With GGA-PBEsol, we obtain for a (11-20) slab of ordered Sc0.5Ga0.5N [R-3m, No. 166] (6.2 Å film) an E_vac − E_VBM of 4.08 eV.